{"compound": "amorphous Ga-Zn oxide (Ga:Zn = 5:1)", "system": "60 Ga atoms, defect-free, quenched sample 7", "method": "r2SCAN with semicore states", "remark": "such values missed their lab check; a learned potential made the glass", "site-averaged absolute value of C_Q for ⁷¹Ga (all Ga sites) [MHz]": 18.3, "mean absolute ⁷¹Ga quadrupolar coupling constant C_Q over the 41 sites coordinated by 4 O atoms [MHz]": 17.7, "mean absolute ⁷¹Ga quadrupolar coupling constant C_Q over the 16 sites coordinated by 5 O atoms [MHz]": 18.9, "mean absolute ⁷¹Ga quadrupolar coupling constant C_Q over the 3 sites coordinated by 6 O atoms [MHz]": 23.0}
{"compound": "amorphous In-Ga-Zn-O (In:Ga:Zn = 3:2:1)", "system": "24 Ga atoms, non-defective cell, melt-quench realization 5", "method": "LAK on r2SCAN geometries", "remark": "such values missed their lab check; a learned potential made the glass", "site-averaged absolute value of C_Q for ⁷¹Ga (all Ga sites) [MHz]": 14.5, "mean absolute ⁷¹Ga quadrupolar coupling constant C_Q over the 17 sites coordinated by 4 O atoms [MHz]": 13.0, "mean absolute ⁷¹Ga quadrupolar coupling constant C_Q over the 5 sites coordinated by 5 O atoms [MHz]": 19.1}
{"compound": "a-GaZnO (Ga:Zn = 2:1)", "system": "48 Ga atoms, non-defective cell, melt-quench realization 8", "method": "LAK on r2SCAN geometries", "remark": "such values missed their lab check; a learned potential made the glass", "site-averaged absolute value of C_Q for ⁷¹Ga (all Ga sites) [MHz]": 15.1, "mean absolute ⁷¹Ga quadrupolar coupling constant C_Q over the 38 sites coordinated by 4 O atoms [MHz]": 15.8, "mean absolute ⁷¹Ga quadrupolar coupling constant C_Q over the 10 sites coordinated by 5 O atoms [MHz]": 12.5}